| Formula | Symmetry | System | Functional | Result |
|---|---|---|---|---|
| TaSi3Ge4 | P-43m | - | PBEsol | electronic density of states near the Fermi level (within about 0.2 eV) 0.452 states/eV per atom; G_H 22.76 GPa; E_VRH 62.22 GPa; stiffness matrix element C11 101.0 GPa; stiffness matrix element C12 66.17 GPa; stiffness matrix element C44 27.22 GPa |
| molybdenum ditelluride | - | ultrathin sheet, +0.75% uniaxial strain in its plane, at right angles to a shortest lattice vector | LDA | electronic density of states near the Fermi level (within about 0.2 eV) 0.217 states/eV per atom; E_strain 0.762 meV per atom; uniaxial membrane stress (negative in compression) 0.651 N/m |